Simulation summary

compound & space group & theory & ΔEf [eV per atom] & experiment \\
\hline
Ni2GeSi3 & No. 166 & r2SCAN & -0.28 & - \\
K4Ge3Si16B4 & No. 218 & r2SCAN & -0.07 & - \\
Li5AuO4 & No. 12 & r2SCAN & -1.66 & - \\
BaSr2Sn2O7 & No. 136 & r2SCAN & -2.57 & - \\
Rh5In3 & No. 65 & r2SCAN & -0.32 & - \\
PbMo2O5(SeO3)2 & No. 2 & r2SCAN+rVV10 & -1.57 & - \\
Li11Ti24N36 & No. 35 & r2SCAN & -1.55 & - \\
(As4SeS2)(As4S3) & No. 1 & r2SCAN+rVV10 & -0.11 & - \\
Nb2C (niobium subcarbide) & No. 164 & r2SCAN & -0.58 & Nb2C (phase not stated): formation enthalpy = -45.4 kcal/mol (298 K) \\
Li5TlO4 & Pmmn & r2SCAN & -1.64 & - \\
SrLa3Hf2Ru2O12 & No. 1 & r2SCAN & -3.05 & - \\
Hg2Mo3I8 & No. 2 & vdW-DF3-opt2 & -0.29 & - \\